DFT results

Crystal, Symmetry, System, experimental value, Functional, Remark, Calculated lowest direct band-gap energy E_dir [eV]
GaAl₄BN₆, "Cm, no. 8", at 3 GPa, -, HSE06@PBE, -, 4.872
tetragonal PbTiO3, P4mm, +1.6% uniaxial strain along [001], -, GGA-PBE, -, 2.851
Sc₂B₃N₅, "Fmm2, no. 42", -, -, rev-vdW-DF2, -, 1.402
Mg₂Zn₂SSe₃, "P3m1, no. 156", +1% biaxial strain in the (0001) plane, -, GGA-PBEsol, -, 1.766
HfGeSi₂O₈, "Pmmm, no. 47", -, -, HSE, -, 3.555
gallium phosphide (GaP), -, -, smallest direct gap 2.8 eV, GW (G0W0@LDA), -, 2.646
HfSnS₄, "C2/m, no. 12", "-3.6% uniaxial strain along [001], other dimensions held", -, PBE+D3(BJ), doubtful: the gap is so narrow that the bands may be crossed or inverted, 0.655
barium oxide (BaO), "P4/nmm, no. 129", -, "BaO (NaCl type, Fm-3m): smallest direct gap 3.98 eV (single crystal, 2 K, direct gap at X point)", GW (G0W0@PBE), -, 4.708